{"formula": "LaPtBN", "sg": "P4/nmm, no. 129", "case": "point defect Y_La, 1 in 8", "xc": "r²SCAN+SOC", "density of states within about 0.4 eV of the Fermi level [states/eV per atom]": 0.272}